Simulation summary

Formula & Space group & Case & Theory & Result \\
\hline
GaAlP12N22 & Pm & - & r2SCAN+rVV10 & heat of formation -0.6 eV/atom \\
TaSiTe & P4/nmm & - & r2SCAN & heat of formation -0.4 eV/atom \\
ThCoNiGa2 & P4/nmm, No. 129 & - & r2SCAN & rigidity modulus 41 GPa; E-modulus 110 GPa \\
LuSc7RuPd5CuAu & P4/nmm, No. 129 & - & r2SCAN & net spin moment 0.0 μ_B/atom \\
SnO(SO4) & C2/c & - & r2SCAN & net spin moment 0.0 μ_B/atom \\
SrMgPt & P4/nmm, No. 129 & - & r2SCAN & density 6.93 g/cm^3; decomposition energy (negative if stable) -39 meV per atom; cohesion energy 3.86 eV/atom; D(E_F) 0.31 per eV per atom \\
Hf2Zr2TiC3N2 & Cm, No. 8 & dilute limit of Cu doping & r2SCAN & enthalpy of dissolution per Cu atom 2.27 eV; solution energy of Cu at the solubility limit 2.27 eV; ΔV_rel(Cu) 3.2 Å³; solution enthalpy difference (at saturation minus from the element) 0.00 eV \\
NdOsSi & P4/nmm, No. 129 & - & r2SCAN+rVV10 & heat of formation -0.7 eV/atom \\
Ba3SbBO3 & P63/mmc & - & HSEsol & heat of formation -2.5 eV/atom \\
ZnAl12 & P63/m, No. 176 & - & r2SCAN & volume per atom 16 Å3/atom \\
ordered Cd0.5Zn0.5Te & I-42d, No. 122 & - & r2SCAN & density 5.67 g/cm^3; decomposition energy (negative if stable) 5 meV per atom; cohesion energy 2.33 eV/atom \\
NaSr2Co8Al8 & P4/mmm, No. 123 & - & r2SCAN, for its lowest face & γ_s 0.27 J/m²; work function 2.60 eV \\